formula & space group & case & functional & remark & result \\
\hline
B2 HfRu & Pm-3m & (110) surface, t_film = 4.5 Å & r²SCAN & - & calculated electronic band gap 0.0 eV \\
monoclinic Nb2S6Se4Sn3 & Cm & sheet, 2 ML & rVV10 & doubtful: the gap is so narrow that the bands may be inverted & CBM effective mass 0.35 mₑ \\
monoclinic Co2La2Mg3 & C2/m & (100) surface, t_film = 9.9 Å & PBEsol & - & surface energy 0.7 J/m² \\
trigonal AgCl6KRu & P312 & - & r²SCAN+rVV10 & - & largest local magnetic moment (spin contribution) 1.269 μ_B \\
Sc6ZnBi2 & P-62m & - & SevenNet-l3i5 (machine-learned potential) & - & cell volume per atom 24 Å3/atom \\
monoclinic HgPb3Sn2Te6 & Pm & arsenic-on-tellurium substitution (next to 5 Pb and 1 Sn), 1 of 12 replaced & MACE-MPA-0 (machine-learned potential) & - & energy of substitution 1.0 eV \\
monoclinic As3GaIn5Sb3 & Cm & neutral antimony-site vacancy (next to 4 In), 36-atom supercell & HSE06 & - & calculated largest energy gap near the Fermi level 0.571 eV; calculated ε(lowest unoccupied) − ε(highest occupied) 0.000 eV \\
triclinic AsCuO4Pb & P-1 & - & r²SCAN & - & unit cell dimension a 4.866 Å; cell length b 5.845 Å; unit-cell parameter c 7.996 Å \\
Sc3HfZr2Ir6 & Cmmm & - & LDA & doubtful: it includes the strain energy of another functional's geometry & enthalpy of mixing ΔH_mix from the P4/mmm end members ScHfIr2 and ScZrIr2 1.928 meV per atom \\
Ge7S2Se2Te3 & Cm & neutral Ge interstitial, 56-atom cell, from the pure elements & HSE06 & doubtful: it includes the strain energy of another functional's geometry & defect formation enthalpy ΔHf 2.5 eV \\
tetragonal As2Ga4PSb & P-4m2 & neutral antimony-site vacancy, pure-element reservoirs, 32-atom supercell & SevenNet-0 (machine-learned potential) & - & defect formation enthalpy ΔHf 1.8 eV \\
cubic CuIrRhSi & F-43m & lithium-on-copper substitution, 1 of 8 replaced & PBEsol & - & energy of substitution -1.4 eV \\
orthorhombic GeY & Pnma & (100) surface, t_film = 15.8 Å & optB86b-vdW & - & work function Φ 2.8 eV \\
monoclinic Al2CaMg2N4 & Cm & - & PBEsol+D3(BJ) & doubtful: it includes the strain energy of another functional's geometry & heat of formation -1.3 eV atom⁻¹ \\
tetragonal AuGaZn4 & P4/mmm & (110) surface, t_film = 7.3 Å & HISS & doubtful & density of states within about 0.2 eV of the Fermi energy 0.199 states/eV per atom \\
Ba5Ta4O15 & P-3m1 & Re substituting for Ta (3-fold site), 1 in 4 & r²SCAN+rVV10 & - & total spin magnetic moment of the cell 2 μ_B \\
cubic O2Ru & Pa-3 & - & r²SCAN+rVV10 & - & density of states within about 0.4 eV of the Fermi energy 0.508 states/eV per atom \\
tetragonal BiMg8 & I4/mmm & (100) surface, t_film = 4.9 Å & WC & - & work function Φ 2.9 eV \\
monoclinic Al4As2GaP3 & Cm & (010) surface, t_film = 3.9 Å & HSE06 & - & ionization potential 6.3 eV \\
Mg4YPt2 & P42/mnm & (001) surface, 4.4 Å film & vdW-DF & doubtful: it includes the strain energy of another functional's geometry & surface energy 1.1 J/m² \\
orthorhombic Al4Cu2Fe & Fmmm & - & r²SCAN & - & cell volume per atom 14 Å3/atom \\
monoclinic AlN4ScSnZn & Pm & - & PBEsol & - & cell volume per atom 13 Å3/atom \\
orthorhombic ordered GeS0.5Se0.5 & Pmc21 & sheet, 3 ML & LDA & doubtful & CBM depth below vacuum 3.7 eV \\
Hf2Zn2Ga & Cmmm & (100) surface, 10.5 Å film & r²SCAN & - & work function Φ 4.5 eV \\